{"compound": "cubic potassium niobate", "system": "+0.75% biaxial strain in the (001) plane", "method": "DFT (PBEsol)", "calculated lowest direct band-gap energy E_dir [eV]": 2.154}
{"compound": "Ga₂LaPt₃", "space_group": "P6/mmm", "method": "r2SCAN meta-GGA", "DOS within ~0.2 eV of E_F [states/eV per atom]": 0.325}